Simulation summary

compound & case & method & remark & binding energy (positive if bound) relative to interstitial H 8.3 Å into the Si0.75Ge0.25 (Fermi level at the VBM of Si0.75Ge0.25) [eV] \\
\hline
Si vacancy with added H near the interface of pseudomorphic Si0.75Ge0.25 on Si(001) & at a depth of 3.4 Å in the Si0.75Ge0.25 from interface 1 & DFT-HSE06 & one site in one model; a nearby site is lower; a lower state of another sort isn't counted; not checked against measurements & 1.77 \\